First-principles data

According to a fit to the RPA's screening (on r²SCAN's bands), AlP in P6cc has a range-separation parameter μ of 1.11 Å⁻¹.
According to a fit to the RPA's screening (on r²SCAN's bands), Ca3MgTe4 in R-3m has a range-separation parameter μ of 1.18 Å⁻¹.
At the a fit to the RPA's screening (on r²SCAN's bands) level, La3Bi5O8I8 in No. 35 shows a range-separation parameter μ of 1.24 Å⁻¹.
At the a fit to the RPA's screening (on r²SCAN's bands) level, SrPbIn2Ge8N14 in No. 1 shows a range-separation parameter μ of 1.38 Å⁻¹.
According to a fit to the RPA's screening (on r²SCAN's bands), K2SeS4 in No. 5 has a range-separation parameter μ of 1.17 Å⁻¹.
According to a fit to the RPA's screening (on r²SCAN's bands), BiAuS2 in No. 152 has a range-separation parameter μ of 1.25 Å⁻¹.
According to a fit to the RPA's screening (on r²SCAN's bands), ordered TlInSe0.5S1.5 in No. 15 has a range-separation parameter μ of 1.18 Å⁻¹.
At the a fit to the RPA's screening (on r²SCAN's bands) level, KNaAgSeCl in Cmc21 shows a range-separation parameter μ of 1.14 Å⁻¹.
At the a fit to the RPA's screening (on r²SCAN's bands) level, GaGeSe in No. 166 shows a range-separation parameter μ of 1.18 Å⁻¹.
At the a fit to the RPA's screening (on r²SCAN's bands) level, LiCa2YMg2S6 in No. 12 shows a range-separation parameter μ of 1.28 Å⁻¹.
According to a fit to the RPA's screening (on r²SCAN's bands), B-type Y2O3 has a range-separation parameter μ of 1.43 Å⁻¹.
At the a fit to the RPA's screening (on r²SCAN's bands) level, ZnSc3InGa4TiO15 in C2 shows a range-separation parameter μ of 1.39 Å⁻¹.